Calculations on Rb2SrZn2Se4 (C2/m) with DFT (r2SCAN) yield a harmonic average of the effective mass of holes over crystal directions of 0.845 m_e. With DFT (PBEsol), we obtain for Cs2K2Mg4SbAs3 (I4mm) a harmonic average of the effective mass of holes over crystal directions of 0.559 m_e, a shear modulus (VRH average) of 13.90 GPa, an isotropic Young's modulus in the Voigt–Reuss–Hill (VRH) scheme of 34.33 GPa, a largest normal-mode wavenumber at the simulation cell's Brillouin-zone center of 305.2 cm⁻¹, an E_mix (ref. CsKMg2Sb2 and CsKMg2As2, both P4mm) of 11.60 meV per atom and a Poisson's ratio (Voigt–Reuss–Hill average) of 0.235. With DFT (r2SCAN), we obtain for K2PdTe2 (potassium palladium telluride) (Cmc2_1) a harmonic average of the effective mass of holes over crystal directions of 1.492 m_e, a shear modulus (VRH average) of 6.94 GPa, an isotropic Young's modulus in the Voigt–Reuss–Hill (VRH) scheme of 18.97 GPa, a Poisson's ratio (Voigt–Reuss–Hill average) of 0.367, a polycrystalline P-wave velocity of 2.766 km/s and a S-wave velocity of the polycrystalline material of 1.266 km/s. With r2SCAN+D3(BJ), we obtain for a two-dimensional crystal of ZrSnSe4 (zirconium tin selenide) (Cmc2_1) (3 monolayers) a harmonic average of the effective mass of holes over crystal directions of 0.419 m_e. Calculations on Mo4S2Te5Se (Pm) with r2SCAN+rVV10+SOC yield a harmonic average of the effective mass of holes over crystal directions of 1.603 m_e and an E_mix (ref. Mo2STe3 and Mo2SSe3, both Pmn21) of 0.520 meV per atom. With SCAN, we obtain for a sheet of PtS2 (R-3m) (3 layers) a harmonic average of the effective mass of holes over crystal directions of 0.847 m_e. Calculations on Ag4TaVP2O12 (Cm) with DFT (r2SCAN) (remark: doubtful) yield a harmonic average of the effective mass of holes over crystal directions of 4.391 m_e. Calculations on ZnGa2Se3Te (C2) with DFT (PBEsol) yield a harmonic average of the effective mass of holes over crystal directions of 0.247 m_e. With DFT (r2SCAN), we obtain for Ti2Ni2AlBi intermetallic (I-42d) (remark: doubtful) a harmonic average of the effective mass of holes over crystal directions of 1.578 m_e. Calculations on BaSr3S2H4 (Cm) with DFT (r2SCAN) yield a harmonic average of the effective mass of holes over crystal directions of 0.622 m_e, a shear modulus (VRH average) of 26.23 GPa, an isotropic Young's modulus in the Voigt–Reuss–Hill (VRH) scheme of 64.82 GPa, an E_mix (ref. Ba2SH2 and Sr2SH2, both P-3m1) of 10.69 meV per atom, a Poisson's ratio (Voigt–Reuss–Hill average) of 0.236 and a polycrystalline P-wave velocity of 4.669 km/s. Calculations on Cu4Si2SeS5 (Cm) with DFT (r2SCAN) yield a harmonic average of the effective mass of holes over crystal directions of 0.757 m_e and an E_mix (ref. Cu2SiS3 and Cu2SiSe3, both Cmc21) of 1.232 meV per atom. Calculations on KSnFBr2 (P21/m) with SCAN yield a harmonic average of the effective mass of holes over crystal directions of 1.054 m_e.